{"compound": "zinc-blende InAs", "space_group": "F-43m", "system": "P on As's site, neutral, 1e20 defects/cm³", "method": "PBEsol (partly with r²SCAN force constants) + T-matrix and Boltzmann transport", "remark": "the same calculation in r2SCAN missed its lab check; the host's gap nearly or wholly closes in this functional", "lattice thermal conductivity κL at 300 K in the mass-only approximation for defect scattering [W/(m K)]": 19.4, "κL (300 K, defect IFC perturbation only) [W/(m K)]": 20.2}
{"compound": "indium gallium zinc oxide", "space_group": "R3m, no. 160", "system": "oxygen monovacancy (V_O), ordered cell, site: O, coordination: 1 Zn + 3 In, defect charge: 0, directional avg.", "method": "HSE06 (partly with r²SCAN force constants) + T-matrix and Boltzmann transport", "remark": "the same calculation in r2SCAN missed its lab check; the real, disordered material conducts heat much less well; a lower structure may have been missed; this charge state may not be the stable one", "phononic thermal conductivity at 300 K with 1 × 10¹⁷ defects per cubic centimeter [W/(m K)]": 25.4, "lattice thermal conductivity (LTC) with 1 × 10^18 defects/cm^3 at T = 300 K [W/(m K)]": 25.1, "phonon contribution to the thermal conductivity at 300 K with 1 × 10¹⁹ defects per cm³ [W/(m K)]": 23.4, "kph (300 K, defect conc. 1e20 cm⁻³) [W/(m K)]": 17.7, "lattice thermal conductivity κL (300 K, 1e21 defects/cm³) [W/(m K)]": 9.33}
{"compound": "zinc-blende GaAs", "space_group": "F-43m", "system": "Ba on Ga's site, charge -1, Ba relaxed off the site, no free-carrier scattering", "method": "r²SCAN + T-matrix and Boltzmann transport", "remark": "this method missed its lab check on dopants that give free carriers; the defect's scattering is probably a little low; rough, as an atom is too loosely held to be harmonic", "phononic thermal conductivity at 300 K with 1 × 10¹⁷ defects per cubic centimeter [W/(m K)]": 42.3, "lattice thermal conductivity (LTC) with 1 × 10^18 defects/cm^3 at T = 300 K [W/(m K)]": 40.7, "phonon contribution to the thermal conductivity at 300 K with 1 × 10¹⁹ defects per cm³ [W/(m K)]": 31.9, "kph (300 K, defect conc. 1e20 cm⁻³) [W/(m K)]": 14.6, "lattice thermal conductivity κL (300 K, 1e21 defects/cm³) [W/(m K)]": 4.04}
{"compound": "3C-silicon carbide", "space_group": "F-43m, no. 216", "system": "carbon-site tantalum, charge state +3, off-site Ta (interstitial–vacancy-like), free-carrier scattering neglected, defect concentration 1×10²⁰ cm⁻³", "method": "PBEsol (partly with r²SCAN force constants) + T-matrix and Boltzmann transport", "remark": "the same calculation in r2SCAN missed its lab check on dopants that give free carriers; the defect's scattering is probably a little low; may not be converged in the phonon mesh", "κL (300 K, defect IFC perturbation only) [W/(m K)]": 169}
{"compound": "beta-silicon nitride", "system": "silicon-site carbon, direction-averaged value for charge-neutral defects", "method": "r²SCAN + T-matrix and Boltzmann transport", "remark": "this method missed its lab check; this method makes the pure crystal's conductivity far too high", "phononic thermal conductivity at 300 K with 1 × 10¹⁷ defects per cubic centimeter [W/(m K)]": 205, "lattice thermal conductivity (LTC) with 1 × 10^18 defects/cm^3 at T = 300 K [W/(m K)]": 204, "phonon contribution to the thermal conductivity at 300 K with 1 × 10¹⁹ defects per cm³ [W/(m K)]": 198, "kph (300 K, defect conc. 1e20 cm⁻³) [W/(m K)]": 159, "lattice thermal conductivity κL (300 K, 1e21 defects/cm³) [W/(m K)]": 82.3}
{"compound": "magnesium oxide", "system": "magnesium-site antimony, defects of charge +3 at 1 × 10²⁰ cm⁻³, no scattering by free electrons or holes", "method": "PBEsol (partly with r²SCAN force constants) + T-matrix and Boltzmann transport", "remark": "the same calculation in r2SCAN missed its lab check on dopants that give free carriers", "lattice thermal conductivity κL at 300 K in the mass-only approximation for defect scattering [W/(m K)]": 43.8}
{"compound": "wurtzite AlN", "space_group": "P63mc", "system": "Ca on Al's site, charge -1, no free-carrier scattering, 1e20 defects/cm³, averaged over directions", "method": "PBEsol (partly with r²SCAN force constants) + T-matrix and Boltzmann transport", "remark": "the same calculation in r2SCAN missed its lab check on dopants that give free carriers", "lattice thermal conductivity κL at 300 K in the mass-only approximation for defect scattering [W/(m K)]": 270}
{"compound": "gallium antimonide", "system": "gallium-site magnesium, charge state -1, free-carrier scattering neglected", "method": "HSE06 (partly with r²SCAN force constants) + T-matrix and Boltzmann transport", "remark": "the same calculation in r2SCAN missed its lab check on dopants that give free carriers; the defect's scattering is probably a little low", "phononic thermal conductivity at 300 K with 1 × 10¹⁷ defects per cubic centimeter [W/(m K)]": 40.8, "lattice thermal conductivity (LTC) with 1 × 10^18 defects/cm^3 at T = 300 K [W/(m K)]": 40.4, "phonon contribution to the thermal conductivity at 300 K with 1 × 10¹⁹ defects per cm³ [W/(m K)]": 37.5, "kph (300 K, defect conc. 1e20 cm⁻³) [W/(m K)]": 25.2, "lattice thermal conductivity κL (300 K, 1e21 defects/cm³) [W/(m K)]": 10.4}
{"compound": "m-hafnium oxide", "system": "hafnium-site tin, charge state 0, defect concentration 1×10²⁰ cm⁻³, orientational average", "method": "r²SCAN + T-matrix and Boltzmann transport", "remark": "this method missed its lab check; the host's anharmonic force constants fit less well than usual", "lattice thermal conductivity κL at 300 K in the mass-only approximation for defect scattering [W/(m K)]": 12.8, "κL (300 K, defect IFC perturbation only) [W/(m K)]": 12.4}
{"compound": "tetragonal rutile tin dioxide", "system": "tin-site iron, defect conc. 1E20/cm3, q = +1, 3 unpaired e⁻, directional avg., excl. free-carrier scattering", "method": "PBEsol (partly with r²SCAN force constants) + T-matrix and Boltzmann transport", "remark": "the same calculation in r2SCAN missed its lab check on dopants that give free carriers; the defect's scattering is probably a little low; leaves out scattering by the defect's spin or reorientation; the change in the bonds probably reaches beyond the atoms calculated; sensitive to a small gap between the defect's levels", "κL (300 K, defect IFC perturbation only) [W/(m K)]": 31.6}
{"compound": "bixbyite indium oxide", "space_group": "Ia-3, no. 206", "system": "oxygen-site nitrogen, charge state +3, 2 unpaired electrons, off-center N, free-carrier scattering neglected, defect concentration 1 × 10²⁰ cm⁻³", "method": "r²SCAN + T-matrix and Boltzmann transport", "remark": "this method missed its lab check on dopants that give free carriers; leaves out scattering by the defect's spin or reorientation; rough, as an atom is too loosely held to be harmonic", "lattice thermal conductivity κL at 300 K in the mass-only approximation for defect scattering [W/(m K)]": 13.4}
{"compound": "wurtzite GaN", "space_group": "P63mc", "system": "Cu on Ga's site, charge -1, 1 unpaired electron, no free-carrier scattering, 1e20 defects/cm³, averaged over directions", "method": "HSE06 (partly with r²SCAN force constants) + T-matrix and Boltzmann transport", "remark": "the same calculation in r2SCAN missed its lab check on dopants that give free carriers; the defect's scattering is probably a little low; leaves out scattering by the defect's spin or reorientation", "κL (300 K, defect IFC perturbation only) [W/(m K)]": 75.8}
{"compound": "alpha-alumina", "system": "aluminum-site antimony, charge state 0, defect concentration 1×10²⁰ cm⁻³, orientational average", "method": "PBEsol (partly with r²SCAN force constants) + T-matrix and Boltzmann transport", "remark": "the same calculation in r2SCAN missed its lab check; may not be converged in the phonon mesh", "kL (T = 300 K, boundary scattering length 20 nm) [W/(m K)]": 10.1, "kL (T = 300 K, boundary scattering length 100 nm) [W/(m K)]": 15.0, "kL (T = 300 K, boundary scattering length 1000 nm) [W/(m K)]": 20.8}
{"compound": "zinc-blende InP", "space_group": "F-43m", "system": "H on P's site, charge +2, H relaxed off the site, no free-carrier scattering", "method": "PBEsol (partly with r²SCAN force constants) + T-matrix and Boltzmann transport", "remark": "the same calculation in r2SCAN missed its lab check on dopants that give free carriers; the defect's scattering is probably a little low", "phononic thermal conductivity at 300 K with 1 × 10¹⁷ defects per cubic centimeter [W/(m K)]": 49.8, "lattice thermal conductivity (LTC) with 1 × 10^18 defects/cm^3 at T = 300 K [W/(m K)]": 42.9, "phonon contribution to the thermal conductivity at 300 K with 1 × 10¹⁹ defects per cm³ [W/(m K)]": 27.5, "kph (300 K, defect conc. 1e20 cm⁻³) [W/(m K)]": 12.8, "lattice thermal conductivity κL (300 K, 1e21 defects/cm³) [W/(m K)]": 4.74}
{"compound": "diamond cubic Si", "space_group": "Fd-3m", "system": "vacancy on Si's site, charge +2, no free-carrier scattering", "method": "HSE06 (partly with r²SCAN force constants) + T-matrix and Boltzmann transport", "remark": "the same calculation in r2SCAN missed its lab check on dopants that give free carriers; the change in the bonds probably reaches beyond the atoms calculated; rough, as it's largely extrapolated to long waves; from a small supercell, whose images affect the defect strongly; a lower structure may have been missed; this charge state may not be the stable one; rough, as an atom is too loosely held to be harmonic", "lattice thermal conductivity κL (300 K, 1e21 defects/cm³) [W/(m K)]": 13.7}
{"compound": "cubic boron arsenide", "system": "boron-site lanthanum, neutral, La relaxed off-center, defect concentration 1 × 10²⁰ cm⁻³", "method": "r²SCAN + T-matrix and Boltzmann transport", "remark": "this method missed its lab check; rough, as an atom is too loosely held to be harmonic; its structure depends on the supercell's size", "lattice thermal conductivity κL at 300 K in the mass-only approximation for defect scattering [W/(m K)]": 133, "κL (300 K, defect IFC perturbation only) [W/(m K)]": 89.9}